Simulation summary

Formula  System  Method  Remark  Binding energy offset of the hafnium 4f7/2 photoemission peak from the substrate's own peak [eV]
fluorinated monoclinic HfO2(-111), with 18.3 F per nm²  surface Hf atom (bonded to 4 F and 4 O; 2.2 Å below the adsorbate-free surface's top heavy atom) beside intact adsorbed BuSH, coverage 0.76 per nm²  PBEsol ΔSCF on r²SCAN+rVV10 geometries  its lab check passed, but had no case like this; the surface is metastable, as it has a lower form; a bond of the surface opens; less sure for a transition metal in a compound  0.90